Computed values

Within r2SCAN+rVV10, the etch step (*O)SiCl3 + Cl2(g) → *OCl + SiCl4(g) (Cl2 breaking the last Si-O back bond; once the site has reacted with 2 HCl) on (101) surface of α-cristobalite SiO$_2$ with 4.9 chlorine atoms per square nanometer (lateral cell size: 1.63 nm²) (remark: not checked against measurements) is found to have an adsorption energy before reaction (negative if bound) of -0.27 eV, a reaction energy (from the separated reactants to the separated products) of 1.40 eV, a reaction energy (from the separated reactants to the adsorbed products, before desorption) of 1.07 eV and a desorption energy of the gaseous product of 0.33 eV.